With HSE06, we obtain for a Pd atom occupying a Ni lattice site in nickel monosilicide (Pmmn, No. 59) (site fraction 1/16) a ΔE_sub of 0.07 eV. With r2SCAN+D3(BJ), we obtain for a Bi atom occupying a Ge lattice site in zinc orthogermanate (I41/amd, No. 141) (site fraction 1/4) (remark: doubtful: it includes the strain energy of another functional's geometry) a ΔE_sub of 3.12 eV. Calculations on a Ga atom occupying a Zn lattice site in SrMgZn2F8 (Cmmm, No. 65) (site fraction 1/8) with LDA (remark: doubtful: it includes the strain energy of another functional's geometry) yield a ΔE_sub of 1.70 eV. With PBEsol, we obtain for a Ta atom occupying a Ti lattice site (site 1 of 4) in Ti5Mo3 (Pmm2, No. 25) (site fraction 1/20) a ΔE_sub of -0.08 eV. With r²SCAN, we obtain for an Ir substitutional in hcp titanium (site fraction 1/36) a ΔE_sub of -1.19 eV. Calculations on a Se atom occupying a S lattice site (site 3 of 3) in La3TiAlS7 (P63, No. 173) (site fraction 1/14) with r2SCAN+rVV10 (remark: doubtful: it includes the strain energy of another functional's geometry) yield a ΔE_sub of 0.44 eV. Calculations on Nb substituting for Al (11-fold site) in Cu2Al3 (P-3m1) (1 in 18) with optB86b-vdW (remark: doubtful: it includes the strain energy of another functional's geometry) yield a ΔE_sub of 0.82 eV. Calculations on a Mo atom occupying a Ta lattice site (site 2 of 3) in TiTa5C3 (R3, No. 146) (site fraction 1/20) with LDA (remark: doubtful: it includes the strain energy of another functional's geometry) yield a ΔE_sub of 0.51 eV. Calculations on Mg substituting for Al in A15 Nb3Al (Pm-3n) (1 in 16) with PBEsol yield a ΔE_sub of 1.78 eV. With optB86b-vdW, we obtain for a Ge atom occupying a Sb lattice site in PdNiSb (F-43m, No. 216) (site fraction 1/8) (remark: doubtful: it includes the strain energy of another functional's geometry) a ΔE_sub of 0.38 eV. Calculations on a Bi atom occupying a Sn lattice site (site 2 of 2) in HfNbSn2S8 (P3m1, No. 156) (site fraction 1/6) with PBEsol (remark: doubtful: it includes the strain energy of another functional's geometry) yield a ΔE_sub of 1.41 eV. Calculations on Rh substituting for W in WP2 (Cmc21) (1 in 12) with PET-OMat-S (machine-learned potential) yield a ΔE_sub of 0.59 eV. With PBEsol, we obtain for an Al atom occupying a Ni lattice site (next to 1 Co, 1 Ge, 7 Ni and 4 Si) in CoNi7Si2Ge2 (Pm, No. 6) (site fraction 1/14) a ΔE_sub of 0.84 eV. Calculations on a Se atom occupying an O lattice site in Hf2O (Pnnm, No. 58) (site fraction 1/8) with r²SCAN (remark: doubtful) yield a ΔE_sub of 5.08 eV. Calculations on a Sc atom occupying a Lu lattice site in LuIr3B2 (P6/mmm, No. 191) (site fraction 1/6) with HSE06 yield a ΔE_sub of 0.23 eV. Calculations on Hg substituting for In (site 4 of 4) in Ca2LaIn9 (P4/mmm) (1 in 18) with PBEsol yield a ΔE_sub of -0.01 eV. Calculations on a Ga atom occupying a Sn lattice site (7-fold site) in Co3Sn7 (Im-3m, No. 229) (site fraction 1/28) with r2SCAN+SOC (remark: doubtful: it includes the strain energy of another functional's geometry) yield a ΔE_sub of -0.50 eV. Calculations on a Co atom occupying a Pd lattice site (site 2 of 4) in Pd9AgSn2 (P4/mmm, No. 123) (site fraction 1/18) with r²SCAN yield a ΔE_sub of 0.81 eV. With HSE06, we obtain for a Si atom occupying a Ru lattice site in FeSi-type RuGe (site fraction 1/16) (remark: doubtful: it includes the strain energy of another functional's geometry) a ΔE_sub of 2.73 eV. With r²SCAN, we obtain for a Mo atom occupying a Ta lattice site in MgTa2Pd9 (P4/mmm, No. 123) (site fraction 1/8) a ΔE_sub of 1.90 eV. Calculations on Nb substituting for Se in CuSeO4 (C2/c) (1 in 6) with HSE06 (remark: doubtful: it includes the strain energy of another functional's geometry) yield a ΔE_sub of -4.14 eV. Calculations on a Sb atom occupying a Sn lattice site (8-fold site) in BaPtSn3 (I4mm, No. 107) (site fraction 1/15) with r2SCAN+SOC (remark: doubtful: it includes the strain energy of another functional's geometry) yield a ΔE_sub of -0.01 eV. Calculations on a Si atom occupying a S lattice site in tetragonal platinous sulfide (site fraction 1/16) with vdW-DF-cx (remark: doubtful: it includes the strain energy of another functional's geometry) yield a ΔE_sub of 1.86 eV. Calculations on a Nb atom occupying a Fe lattice site (8-fold site) in Fe5Si3 (P63/mcm, No. 193) (site fraction 1/20) with HSE06 (remark: doubtful: it includes the strain energy of another functional's geometry) yield a ΔE_sub of 1.08 eV. With r2SCAN+D3(BJ)-ATM, we obtain for a Hf atom occupying a Zr lattice site in ZrPdSi (Pnma, No. 62) (site fraction 1/8) a ΔE_sub of 0.20 eV. With PET-OMAD-S (machine-learned potential), we obtain for a Sr atom occupying a Ba lattice site (site 1 of 2) in NaBa3Ru2O9 (P-3m1, No. 164) (site fraction 1/6) a ΔE_sub of 0.08 eV. Calculations on a Ti atom occupying a Zr lattice site (next to 4 Hf, 4 Zn and 4 Zr) in HfZr4Zn3 (P4/mmm, No. 123) (site fraction 1/16) with N12 (remark: doubtful: it includes the strain energy of another functional's geometry) yield a ΔE_sub of 0.17 eV. Calculations on a Br atom occupying a Se lattice site in ordered Cd0.25Hg0.75Se0.25Te0.75 (R3m, No. 160) (site fraction 1/4) with PET-OMat-S+D3(BJ) (machine-learned potential) yield a ΔE_sub of -0.64 eV. With r2SCAN+SOC, we obtain for Al substituting for Ge in TaNb2Ge2 (P4/mbm) (1 in 12) (remark: doubtful: it includes the strain energy of another functional's geometry) a ΔE_sub of -0.08 eV. With MACE-MPA-0+D3(BJ) (machine-learned potential), we obtain for a Zn atom occupying a Nb lattice site in indium orthoniobate (P2/c, No. 13) (site fraction 1/4) a ΔE_sub of 9.98 eV. With LDA, we obtain for Ga substituting for Sn (site 3 of 4) in TaSn4S7Se3 (P3m1) (1 in 12) (remark: doubtful: it includes the strain energy of another functional's geometry) a ΔE_sub of 0.10 eV. With HSE06, we obtain for a La atom occupying a Sr lattice site in SrAg2S2 (Fddd, No. 70) (site fraction 1/6) (remark: doubtful: it includes the strain energy of another functional's geometry) a ΔE_sub of 0.94 eV.